DFT results

PBEsol+DMFT run on orthorhombic Co2Ni2Ga3Hg in Fmmm finished: max. long-lived d moment (PM state) = 0.422 μB, largest instantaneous d-shell moment m_inst = 1.429 μB, m*/m_band = 1.661
PBEsol+DMFT run on monoclinic RhCuTe4 in P2/m, under 8 GPa pressure finished: max. long-lived d moment (PM state) = 0.040 μB, largest instantaneous d-shell moment m_inst = 1.125 μB, m*/m_band = 1.016
PBEsol+DMFT run on RhPtO2 in R-3m finished: max. long-lived d moment (PM state) = 0.017 μB, largest instantaneous d-shell moment m_inst = 1.029 μB, m*/m_band = 1.002
PBEsol+DMFT run on tetragonal NbSiC in P4/nmm finished: max. long-lived d moment (PM state) = 0.070 μB, largest instantaneous d-shell moment m_inst = 1.669 μB, m*/m_band = 1.064
PBEsol+DMFT run on MnSTe in F-43m, on the lattice of ReSTe finished: max. long-lived d moment (PM state) = 0.469 μB, largest instantaneous d-shell moment m_inst = 2.140 μB, m*/m_band = 1.419
PBEsol+DMFT run on rhombohedral NbAgCo3Ni in R3m, under biaxial strain of +1.5% in the (0001) plane finished: max. long-lived d moment (PM state) = 0.533 μB, largest instantaneous d-shell moment m_inst = 1.777 μB, m*/m_band = 1.851
PBEsol+DMFT run on NiBi2 in C2/m, +2.4% uniaxial strain along [001] finished: max. long-lived d moment (PM state) = 0.047 μB, largest instantaneous d-shell moment m_inst = 0.963 μB, m*/m_band = 1.152
PBEsol+DMFT run on tetragonal ZrNiCuSi2 in I-4m2 finished: max. long-lived d moment (PM state) = 0.033 μB, largest instantaneous d-shell moment m_inst = 0.949 μB, m*/m_band = 1.058
PBEsol+DMFT run on orthorhombic K2VCl3F in Immm (remark: not the ground state) finished: max. long-lived d moment (PM state) = 2.965 μB, largest instantaneous d-shell moment m_inst = 3.020 μB
PBEsol+DMFT run on half-Heusler ScPdSb in F-43m, under biaxial strain of +0.5% in the (001) plane finished: max. long-lived d moment (PM state) = 0.019 μB, largest instantaneous d-shell moment m_inst = 0.733 μB
PBEsol+DMFT run on orthorhombic Li3Ti3Ir3SnSi2 in Imm2 finished: max. long-lived d moment (PM state) = 0.060 μB, largest instantaneous d-shell moment m_inst = 1.596 μB
PBEsol+DMFT run on tetragonal TiSiC2 in P-4m2, under 6 GPa pressure finished: max. long-lived d moment (PM state) = 0.000 μB, largest instantaneous d-shell moment m_inst = 1.444 μB
PBEsol+DMFT run on cubic Ru3Si in Fm-3m finished: max. long-lived d moment (PM state) = 0.727 μB, largest instantaneous d-shell moment m_inst = 1.682 μB, m*/m_band = 1.565
PBEsol+DMFT run on Mg2TiO4 in P-3m1 finished: max. long-lived d moment (PM state) = 0.000 μB, largest instantaneous d-shell moment m_inst = 1.223 μB
PBEsol+DMFT run on Ni5Cu in P4/mmm finished: max. long-lived d moment (PM state) = 0.322 μB, largest instantaneous d-shell moment m_inst = 1.042 μB, m*/m_band = 2.235
PBEsol+DMFT run on HfTiSi4 in C2/m finished: max. long-lived d moment (PM state) = 0.103 μB, largest instantaneous d-shell moment m_inst = 1.629 μB, m*/m_band = 1.059
PBEsol+DMFT run on trigonal SrCo2P2 in P3221 finished: max. long-lived d moment (PM state) = 0.064 μB, largest instantaneous d-shell moment m_inst = 1.372 μB
PBEsol+DMFT run on layered LiNbO2 finished: max. long-lived d moment (PM state) = 0.034 μB, largest instantaneous d-shell moment m_inst = 1.511 μB
PBEsol+DMFT run on orthorhombic Mn6AlGa2Si3 in Immm finished: max. long-lived d moment (PM state) = 1.927 μB, largest instantaneous d-shell moment m_inst = 2.556 μB
PBEsol+DMFT run on tetragonal SrRuO3 in I4/mcm finished: max. long-lived d moment (PM state) = 1.196 μB, largest instantaneous d-shell moment m_inst = 1.845 μB, m*/m_band = 2.574
PBEsol+DMFT run on tetragonal LaNiGe3 in I4mm finished: max. long-lived d moment (PM state) = 0.023 μB, largest instantaneous d-shell moment m_inst = 0.979 μB, m*/m_band = 1.049
PBEsol+DMFT run on orthorhombic TiRuIrPt in Pmmm finished: max. long-lived d moment (PM state) = 0.168 μB, largest instantaneous d-shell moment m_inst = 1.562 μB, m*/m_band = 1.127
PBEsol+DMFT run on Heusler MnCo2Ti finished: max. long-lived d moment (PM state) = 3.518 μB, largest instantaneous d-shell moment m_inst = 3.680 μB
PBEsol+DMFT run on hexagonal WRh3 in P63/mmc finished: max. long-lived d moment (PM state) = 0.092 μB, largest instantaneous d-shell moment m_inst = 1.277 μB, m*/m_band = 1.147